Computed values

Q: What does r2SCAN+rVV10 give for Cr2SbTe6 (P-31m)?
A: The bulk modulus is 48 GPa.

Task: estimate the DFT (r2SCAN) result for Y3HfRh4 (P4/mmm).
Answer: reflectance (450 nm) 33 %, reflectance (550 nm) 41 %, reflectance (633 nm) 52 % and reflectance (650 nm) 54 %

Q: What does DFT (r2SCAN) give for Ca8Pt2Cu (Cm)?
A: The mean Bader basin volume (Ca) is 20.6 Å³, the mean Bader basin volume (Pt) is 59.1 Å³ and the mean Bader basin volume (Cu) is 53.3 Å³.

Task: estimate the r2SCAN+rVV10 result for monoclinic IrO(Se₂O₅)(SeO₃) (Cc).
Answer: magnetisation 0.065 T

Task: estimate the r2SCAN+U result for monoclinic BaWF₇ (P2₁/c).
Answer: elastic constant (C46) 0.5 GPa

Task: estimate the r2SCAN+rVV10 result for triclinic C₂₂H₃₂S₄ (P1̄).
Answer: calculated least direct gap 1.88 eV

Q: What does r2SCAN+rVV10 give for orthorhombic Sn₃Se₃S (Cmcm)?
A: The nearest neighbours (Sn–S) is 2.57 Å and the nearest neighbours (Sn–Se) is 2.85 Å.

Q: What does DFT (r2SCAN) give for ScHfSb (P4/nmm) (remark: metallic, and in good metals electrons carry most of the heat)?
A: The electronic thermal conductivity by Wiedemann Franz at 300 K is 16 W/(m K), the bulk over shear modulus is 2.28, the longitudinal sound speed is 4.21 km/s, the transverse sound speed is 2.22 km/s, the mean sound speed is 2.48 km/s, the Debye temperature is 260 K and the minimum lattice thermal conductivity is 0.60 W/(m K).

Task: estimate the DFT (r2SCAN) result for monoclinic Be₂PH (Pm).
Answer: elastic constant (C46) 10.2 GPa

Task: estimate the r2SCAN+U result for BaCr2(P2O7)2 (P-1).
Answer: hole mass (along a) 5.6 m_e

Q: What does DFT (r2SCAN) give for monoclinic Li₂Cr₂O₇·2H₂O (Cc)?
A: The hole mass (along b) is 38 m_e and the hole mass (at 22° from c) is 49 m_e.

Task: estimate the r2SCAN+rVV10 result for orthorhombic LaAs₂ (Cmce).
Answer: permittivity at 633 nm (ε1) 3.3 and permittivity at 633 nm (ε2) 8.8

Task: estimate the DFT (r2SCAN) result for tetragonal ScTaNi₄Al₂ (P4/mmm).
Answer: shear modulus 65.3 GPa, Young's modulus 173 GPa, Poisson ratio 0.33, density 7.98 g/cm³, hydrostatic bulk modulus 167 GPa and universal anisotropy index 0.47

Task: estimate the DFT (r2SCAN) result for orthorhombic Y₂Pd₃ (Cmce).
Answer: plasma frequency 3.08 eV, rms Fermi velocity 3.92 ×10⁵ m/s, resistivity times mean free path 22.3 ×10⁻¹⁶ Ω m², lowest plasma frequency 2.90 eV, highest plasma frequency 3.26 eV and resistivity times mean free path along best axis 20.8 ×10⁻¹⁶ Ω m²

Q: What does DFT (r2SCAN) give for Ta4CuGaC2 (P-6m2)?
A: The interband ε2 (0.5 eV) is 28, the interband ε2 (0.75 eV) is 39, the interband ε2 (1 eV) is 59, the interband ε2 (1.25 eV) is 46, the interband ε2 (1.5 eV) is 34 and the interband ε2 (2 eV) is 20.

Q: What does r2SCAN+rVV10 give for monoclinic Tl₃ScPu₂S₆ (C2/m)?
A: The hole mass (along b) is 27 m_e.

Task: estimate the DFT (r2SCAN) result for trigonal La₂Pd₄AlSn (P3̄m1).
Answer: interband ε2 (3 eV) 9.6 and interband ε2 (5 eV) 7.7

Task: estimate the r2SCAN+rVV10 result for Na2Cd2Se2S (C2/m).
Answer: field gradient Vzz (Na) 1.29 ×10²¹ V/m², field gradient's asymmetry (Na) 0.20, quadrupole coupling size (Na) 3.26 MHz, highest NQR line (Na) 1.64 MHz, field gradient Vzz (Cd) -3.27 ×10²¹ V/m² and field gradient's asymmetry (Cd) 0.14

Q: What does DFT (r2SCAN) give for rhombohedral Ba₇Hf(BO₃)₆ (R3̄)?
A: The formation energy is -3.10 eV per atom.

Q: What does DFT (r2SCAN) give for CaMgB14 (Imma)?
A: The mean electron effective mass is 0.34 electron masses.

Task: estimate the DFT (r2SCAN) result for Ag5Ga3 (Immm).
Answer: unscreened plasma energy of free electrons 6.69 eV, least unscreened plasma energy over polarisations 5.72 eV, lowest plasmon 11.60 eV, plasmonic quality −ε1/ε2 at 633 nm 1.0, sunlight absorbed by an opaque piece 23 % and daylight through a 10 nm film 22 %

Q: What does DFT (r2SCAN) give for MgAuAs (F-43m)?
A: The wavelength (dip in reflectance) is 580 nm and the reflectance (dip in reflectance) is 34 %.

Q: What does DFT (r2SCAN) give for cubic Ra₂CaReO₆ (Fm3̄m)?
A: The field gradient Vzz (Ra) is 0.00 ×10²¹ V/m², the field gradient Vzz (Ca) is 0.00 ×10²¹ V/m², the field gradient Vzz (Re) is 0.00 ×10²¹ V/m², the field gradient Vzz (O) is 1.83 ×10²¹ V/m², the field gradient's asymmetry (O) is 0.00 and the quadrupole coupling size (O) is 1.13 MHz.

Task: estimate the DFT (r2SCAN) result for the Mössbauer hyperfine parameters of 121Sb in monoclinic La₂Rh₆Sb (C2/m).
Answer: isomer shift against InSb (Sb) 2.48 mm/s, quadrupole coupling (Sb) 3.41 mm/s, field gradient Vzz (Sb) -7.78 ×10²¹ V/m² and field gradient's asymmetry (Sb) 0.17

Task: estimate the DFT (r2SCAN) result for hexagonal CrP (P6̄m2).
Answer: formation energy -0.39 eV per atom
In experiments on CrP (Pnma), the formation enthalpy is -106.7 kJ/mol (298 K, relative to red phosphorus).

Q: What does DFT (r2SCAN) give for cubic LuPb₃ (Pm3̄m)?
A: The electrons per atom (filled shells, Pb 6p) is 2.4 and the band centre from the Fermi level (filled shells, Pb 6p) is -2.94 eV.

Q: What does r2SCAN shifted to the HSE06 gap give for trigonal Sr₃TiGe₂O₉ (P3̄m1)?
A: The onset of direct absorption at 1 per μm is 4.59 eV, the calculated onset above band gap is 0.39 eV, the onset of direct absorption at 10 per μm is 4.80 eV, the direct absorption at 589 nm is 0.00 per μm and the efficiency of an ideal solar cell 0.5 μm thick by direct absorption is 0.0 %.

Q: What does DFT (r2SCAN) give for tetragonal FeBe₁₂ (I4/mmm)?
A: The electrons per atom (filled shells, Fe 3d) is 6.7 and the band centre from the Fermi level (filled shells, Fe 3d) is -2.49 eV.

Q: What does hybrid DFT (HSE06) give for tetragonal Fr₃MnCl₅ (I4/mcm)?
A: The calculated least direct gap is 5.27 eV and the calculated band gap with spin-orbit coupling is 5.20 eV.

Task: estimate the DFT (r2SCAN) result for tetragonal Ni₇AlSb₂As₂ (I4/mmm).
Answer: mean Bader basin volume (Ni) 13.0 Å³, mean Bader basin volume (Al) 5.2 Å³, mean Bader basin volume (Sb) 22.1 Å³ and mean Bader basin volume (As) 20.2 Å³

Q: What does r2SCAN+U give for RaSrCo2O6 (Amm2) (remark: One compound that might be among its lowest competing phases, Ra8Co7O21 (structure by analogy, space group Fdd2, with 72 atoms in its primitive cell), went uncalculated, so the energy above the hull may be too low)?
A: The energy above hull is 38 meV/atom.

Q: What does r2SCAN+rVV10 give for trigonal TlPbSnBr₆ (P3̄1c)?
A: The formation energy is -0.84 eV per atom.